Simulation summary

Task: estimate the r2SCAN result for Co4PtGa5 in P4/m.
Answer: modulus of rigidity (G) 77 GPa and E 203 GPa

Task: estimate the r2SCAN result for CdTa2O6 in Pnma.
Answer: modulus of rigidity (G) 67 GPa and E 172 GPa

Task: estimate the r²SCAN+rVV10 result for ordered Hg0.25Cd0.75Se2 in R-3.
Answer: modulus of rigidity (G) 19 GPa and E 50 GPa

Task: estimate the r2SCAN result for Zn2AuGaTe4 in I-42m.
Answer: modulus of rigidity (G) 23 GPa and E 61 GPa

Q: What does r²SCAN+rVV10 give for Hg3Te2S in Imm2?
A: The modulus of rigidity (G) is 13 GPa and the E is 36 GPa.

Q: What does r2SCAN give for La5AuTe4 in I4/m?
A: The modulus of rigidity (G) is 27 GPa and the E is 70 GPa.

Task: estimate the r²SCAN+rVV10 result for MgGeTe2 in R-3m.
Answer: modulus of rigidity (G) 33 GPa and E 82 GPa

Task: estimate the r2SCAN result for CsTaWO6 in Ima2.
Answer: modulus of rigidity (G) 71 GPa and E 175 GPa

Q: What does r2SCAN give for ScSbO4 in P2/c?
A: The modulus of rigidity (G) is 90 GPa and the E is 232 GPa.

Q: What does r²SCAN+rVV10 give for MgSn4Te5 in I4/m?
A: The modulus of rigidity (G) is 29 GPa and the E is 71 GPa.

Q: What does r²SCAN+rVV10 give for Rb4Pd in P-3m1?
A: The modulus of rigidity (G) is 2 GPa and the E is 4 GPa.

Task: estimate the r2SCAN result for Sr3SnS4 in R-3m.
Answer: modulus of rigidity (G) 33 GPa and E 82 GPa

Q: What does r²SCAN+U give for Rb3MoO4 in P2_1/c?
A: The modulus of rigidity (G) is 9 GPa and the E is 24 GPa.

Q: What does r²SCAN+rVV10 give for BeIrSbSe2 in Pca21?
A: The modulus of rigidity (G) is 73 GPa and the E is 182 GPa.

Task: estimate the r2SCAN result for NaAg5Si3O9 in P212121.
Answer: modulus of rigidity (G) 13 GPa and E 37 GPa

Task: estimate the r2SCAN result for Be16BC7 in P4/mmm.
Answer: modulus of rigidity (G) 224 GPa and E 489 GPa